{"formula": "Cu3Zn2Pd", "sg": "P-3m1", "xc": "GGA-PBE", "electronic DOS in a window of about ±0.4 eV centered on the Fermi energy [states/eV per atom]": 0.308}
{"formula": "Al3 As2 P1 (010)", "sg": "#44", "case": "d_slab = 18.0 Å", "xc": "PW91", "valence band maximum below the vacuum level [eV]": 5.5}
{"formula": "As4 In5 P1", "sg": "#160", "xc": "GGA-PBE", "minimum optical phonon frequency ω_min at the Γ point (imaginary modes negative) [cm^-1]": 31.19}
{"formula": "sodium chloride (NaCl)", "case": "(001) film, ca. 14 Å thick, outermost sodium exchanged for potassium", "xc": "GGA-PBEsol", "theoretical band gap [eV]": 4.8}
{"formula": "scandium indium nitride (Sc3InN4)", "sg": "#12", "case": "(010) face, d_slab = 4.8 Å", "xc": "GGA-PBEsol", "γ_surf [J/m²]": 2.8}
{"formula": "R8 Si", "sg": "#148", "case": "neutral vacancy (site 1 of 2), 32-atom supercell, elemental reference states", "xc": "modified Tersoff (force field)", "remark": "doubtful: it relaxed to a cell whose proportions differ from the given one's by over 8%", "E_f [eV]": 1.4}
{"formula": "Cu2SnS3", "sg": "Cc", "case": "(010) surface, 11.6 Å film", "xc": "PW91", "electron affinity [eV]": 4.6}
{"formula": "NbWS2Te2", "sg": "P-6m2", "case": "neutral W-on-Te antisite, 24-atom cell", "xc": "rev-vdW-DF2", "average outward movement of the atoms coordinating the defect site [Å]": -0.053, "maximum host-atom displacement [Å]": 0.070}